DFT results

formula & space group & case & theory & remark & result & measured \\
\hline
tetragonal Ca$_{2}$Cu$_{2}$InPd$_{5}$ & P4/mbm & dilute Zr dopant & r2SCAN & it replaces Ca; with a chemical potential of -1.31 eV for the replaced atom & dissolution energy from the elemental solute -1.02 eV & - \\
NaYRuH6 & F-43m & Mg on Y's site, in the growth that favours it most & r2SCAN with HSE06 band edges & further charges may be stable & defect formation energy ΔH$_{D}$,q (q = +3, E$_{F}$ = E$_{V}$) 0.82 eV; defect formation energy ΔH$_{D}$,q (q = +2, E$_{F}$ = E$_{V}$) 1.11 eV; defect formation energy ΔH$_{D}$,q (q = +1, E$_{F}$ = E$_{V}$) 1.83 eV; defect formation energy ΔH$_{D}$,q (q = 0, E$_{F}$ = E$_{V}$) 3.29 eV; defect formation energy ΔH$_{D}$,q (q = -1, E$_{F}$ = E$_{V}$) 4.59 eV & - \\
orthorhombic CeCsS$_{4}$Si & Pnma & (110)-oriented surface, outermost layer S (out of 3 S), subsurface Cs, 2 S (out of 3 S), Si, CeS, CeS, Si and 3 S, from the bulk band edges & r2SCAN+rVV10 & - & ionization potential 4.05 eV & - \\
alpha-alumina & R$\bar{3}$c & Ge incorporated on the Al sublattice (Ge$_{\mathrm{Al}}$) & r2SCAN & some electrons of Ge_Al(-3) may be the host's own & (-/3-) defect level above the top of the valence band 7.04 eV & - \\
rhombohedral AlH$_{6}$K$_{2}$Li & R$\bar{3}$m & Dy incorporated on the Li sublattice (Dy$_{\mathrm{Li}}$) & HSE06 & 4f levels left out & (2+/+) defect level above the top of the valence band 2.11 eV; (2+/+) defect level below the bottom of the conduction band 1.58 eV; (+/0) defect level above the top of the valence band 2.85 eV; (+/0) defect level below the bottom of the conduction band 0.83 eV & - \\
monoclinic NiPt & C2/m & (20$\bar{1}$)-oriented surface, outermost layer Ni, subsurface Pt & r2SCAN & - & specific surface energy 1.87 J m⁻² & - \\
tetragonal AlIr$_{2}$Ni$_{2}$Ti$_{2}$Zn & P$\bar{4}$m2 & (001)-oriented surface, outermost layer NiIr, subsurface TiAl and, on the other side, outermost layer TiZn, subsurface NiIr & r2SCAN & - & avg. surface energy γ$_{s}$ 2.39 J m⁻²; mean tensile surface stress averaged over in-plane directions 2.4 N/m & - \\
monoclinic zirconia & P2$_{1}$/c & Si-Ca pair (Si$_{\mathrm{Zr}}$–Ca$_{\mathrm{Zr}}$) & HSE06 & the host may rearrange around Ca_Zr–Si_Zr(0) & metastable (0/-) defect level above the top of the valence band 1.88 eV; metastable (0/-) defect level below the bottom of the conduction band 3.33 eV & - \\
triclinic AlGa$_{3}$O$_{6}$ & P$\bar{1}$ & Al self-interstitial (Al$_{\mathrm{i}}$), growth conditions giving the lowest defect formation energy & r2SCAN with HSE06 band edges & further charges may be stable & defect formation energy E^f for a mid-gap Fermi level 2.13 eV & - \\
diamond (carbon) & - & substitutional N (N$_{\mathrm{C}}$) & r2SCAN with HSE06 band edges & - & (+/0) defect level above the top of the valence band 3.38 eV; (+/0) defect level below the bottom of the conduction band 1.93 eV; (0/-) defect level above the top of the valence band 4.60 eV; (0/-) defect level below the bottom of the conduction band 0.70 eV & C (diamond, Fd-3m): defect level below the conduction band = 1.7 eV (for N, deep donor) \\
Ti$_{2}$InN$_{0.75}$C$_{0.25}$ & P6$_{3}$/mmc & chemically disordered alloy & r2SCAN & - & alloy formation energy relative to the end members -10.5 meV atom⁻¹; enthalpic interaction parameter -0.224 eV per shared site; volumetric mass density 6.42 g/cm^3; deviation from Vegard's law, (V − V$_{Vegard}$)/V$_{Vegard}$ 0.2 % & - \\
orthorhombic B$_{5}$O$_{12}$Tm$_{3}$ & Pmna & C incorporated on the O sublattice (C$_{\mathrm{O}}$), Wyckoff position 4g (0.25, 0.34, 0.25), chemical potential limit giving the lowest defect formation energy & r2SCAN with HSE06 band edges & further charges may be stable & defect formation energy E^f for a mid-gap Fermi level 4.38 eV & - \\
orthorhombic GaIrS & Pmn2$_{1}$ & (011)-oriented surface, outermost layer half a layer of Ga, subsurface S and Ir, from the bulk band edges & r2SCAN & - & conduction band minimum below the vacuum level 4.78 eV & - \\
Ti3GeO8 & C222 & O vacancy, site 4h at 0 0.3 0.5 & r2SCAN with HSE06 band edges & further charges may be stable & (2+/0) defect level above the top of the valence band 3.73 eV; (2+/0) defect level below the bottom of the conduction band 0.24 eV & - \\
WO(P2O7) & C2/m & interstitial Li & r2SCAN+rVV10 with HSE06 band edges & further charges may be stable & number of unpaired electrons (q = +1) 0.00; number of unpaired electrons (q = 0) 1 & - \\
cubic BiRhS & P2$_{1}$3 & (210)-oriented surface, outermost layer Rh, subsurface Bi$_{2}$S$_{2}$ & r2SCAN & - & isotropic surface stress f (tensile positive) 0.4 N/m & - \\